{"compound": "(010) RaGe7N10 surface", "space_group": "Pc, No. 7", "method": "r²SCAN", "surface energy [J/m2]": 1.65}
{"compound": "ZrTi5C6", "space_group": "C2/m", "method": "r²SCAN", "bulk modulus [GPa]": 254}
{"compound": "nickel monoselenide (NiSe)", "space_group": "P4_2/m, No. 84", "method": "r2SCAN+rVV10", "density [g/cm³]": 6.82, "energy above competing phases [meV/atom]": 124, "cohesive energy [eV/atom]": 4.04, "states at Fermi level [per eV per atom]": 0.11, "experimental value": "NiSe (phase not stated): density = 7.2 g/cm³ (300 K), cohesive energy = 728 kJ/mol (heats of formation)"}
{"compound": "(112) Hg5Tl2Te8 surface", "space_group": "I-4m2, No. 119", "method": "r2SCAN+rVV10", "surface energy [J/m2]": 0.29}
{"compound": "Sc5Sb4Se", "space_group": "Immm", "system": "(103) surface", "method": "r²SCAN", "surface energy [J/m2]": 0.70}
{"compound": "M-yttrium orthotantalate", "system": "interstitial Cu", "method": "r2SCAN, against HSE06's band edges", "defect's donor level, below the conduction-band bottom [eV]": 0.85, "defect's acceptor level, above the valence-band top [eV]": 4.87, "defect's deepest level, from the nearer band edge [eV]": 2.43}
{"compound": "La4Ba3O9", "space_group": "R3, No. 146", "method": "HSE06, of the electrons alone, at long wavelengths", "birefringence": 0.011, "refractive index": 1.930}
{"compound": "MoScO2", "space_group": "C2/c, No. 15", "method": "r2SCAN+U+rVV10", "net moment [μB/atom]": 0.00}
{"compound": "Au3Ca5", "space_group": "I4/mcm, No. 140", "method": "r²SCAN", "net moment [μB/atom]": 0.00}
{"compound": "SrNi2(AsO4)2", "space_group": "R-3", "method": "r2SCAN+U+rVV10", "bulk modulus [GPa]": 83}
{"compound": "SnHPO3", "space_group": "P21/c", "method": "HSE", "calculated least direct gap [eV]": 4.73}
{"compound": "Cd2CaAs2", "space_group": "P-3m1, No. 164", "method": "HSE", "calculated band gap [eV]": 0.96}
{"compound": "AlHf3B8", "space_group": "P6/mmm, No. 191", "method": "DFT-LDA", "density [g/cm³]": 9.73, "energy above competing phases [meV/atom]": 47, "states at Fermi level [per eV per atom]": 0.13}
{"compound": "SnBiO2Br", "space_group": "I4mm, No. 107", "method": "r2SCAN+rVV10", "net moment [μB/atom]": 0.00}
{"compound": "monoclinic MnLi2O3", "method": "r²SCAN", "net moment [μB/atom]": 0.00}
{"compound": "Mg3Li2Cl8", "space_group": "C2/m, No. 12", "method": "r2SCAN+rVV10", "density [g/cm³]": 2.29, "energy above competing phases [meV/atom]": 12, "cohesive energy [eV/atom]": 3.66}